First-principles data

When Mg4Ni3Cu [C2/m] is calculated with DFT-PBEsol, the calculated band gap is 0.00 eV.

When a neutral platinum vacancy defect (VPt) in Cu3Au-type MgPt₃ (32-atom supercell, Pt-rich conditions) is calculated with r2SCAN+SOC, the defect formation energy is 1.71 eV.